DFT results

We ran DFT (r2SCAN) on Ag1 La8 Sn2 [C2/m] and found that its L* value is 80, its CIE 1976 a* coordinate is 0.00, its CIE b* is 3 and its CIELAB chroma C* is 3.
We ran DFT (r2SCAN) on In1 La6 Pt2 [C2/m] and found that its principal EFG component V<sub>zz</sub> at the In site is -2.48 ×10²¹ V/m², its η<sub>Q</sub>(In) is 0.20, its In quadrupolar coupling magnitude is 46.4 MHz and its In NQR frequency ν<sub>NQR</sub> (highest line) is 7.70 MHz.
When Ge1 Ho1 Sn1 [Cmcm] is calculated with DFT (r2SCAN), the absorption cross section per particle volume (C<sub>abs</sub>/V) for a small sphere immersed in water, 400 to 700 nm is 15 μm²/μm³ and the absorption cross section per particle volume (C<sub>abs</sub>/V) for a small sphere immersed in water, 700 to 1350 nm is 5.5 μm²/μm³.
We ran DFT (r2SCAN) on Mg1 Pd1 Ti1 Zn1 [F-43m] and found that its minimum magnesium–palladium bond distance d<sub>min</sub> is 2.73 angstrom, its minimum magnesium–zinc bond distance d<sub>min</sub> is 2.73 angstrom and its minimum titanium–palladium bond distance d<sub>min</sub> is 2.73 angstrom.
When Fe1 Mg30 Ni1 O32 [P4/mmm] is calculated with r2SCAN+U shifted to the HSE06 gap, the direct absorption onset at α = 1 μm⁻¹ is 4.33 eV, the computed excess of the optical onset over the energy gap is 0.69 eV, the direct absorption onset at α = 10 μm⁻¹ is 6.23 eV, the direct contribution to the absorption coefficient at 589 nm is 0.00 per μm and the ideal solar cell efficiency η (thickness L = 0.5 μm, direct absorption) is 0.0 %.
When D022-ScAl<sub>3</sub> [I4/mmm] is calculated with DFT (r2SCAN), the scandium 3d occupation number per atom is 2.1, the centre of gravity of the occupied Sc 3d states with respect to the Fermi energy is -1.65 eV, the aluminum 3p occupation number per atom is 2.2 and the centre of gravity of the occupied Al 3p states with respect to the Fermi energy is -3.18 eV.
When Cs2KPuBr5 [Cmc21] is calculated with r2SCAN+U, the cesium 5p occupation number per atom is 6.0, the occupied Cs 5p band center relative to the valence band maximum is -10.44 eV, the potassium 3p occupation number per atom is 5.9, the occupied K 3p band center relative to the valence band maximum is -15.74 eV, the plutonium 6d occupation number per atom is 1.1 and the plutonium 5f occupation number per atom is 6.0.
We ran DFT (r2SCAN) on Al2 Ge1 O5 [Pnnm] and found that its electron effective mass along a is 0.42 m_e, its m<sub>e</sub>*[001] is 0.43 m_e and its b-axis electron effective mass is 0.44 m_e.